Calculated properties

Compound, Symmetry, Case, Theory, Density of electronic states g(E) within roughly 0.4 eV on either side of the Fermi level [states/eV per atom]
TiSnSe, P3m1, "Cl substituting for Se, 1 in 9", PBEsol, 0.639
niobium nitride NbN, "Fm3̄m, #225", -, rVV10, 0.516